Computed values

Calculations on the O$_\text{i}$-Al$_\text{Zn}$ complex in monoclinic Ga1 In1 O4 Zn1 in P2/m (Ga and Zn ordered in rows, charge -1, on the O site with 2 Ga at 1.89 to 1.90 Å and 2 Zn at 1.99 to 2.34 Å, atom: Al with 6 O at 1.76 to 2.27 Å, part of the defect) with HSE06 ΔSCF on r²SCAN geometries (remark: such values missed their lab check, which had only other elements) yield a ΔE$_{B}$(Al 2p) relative to Al_Ga (q = 0) of -1.23 eV.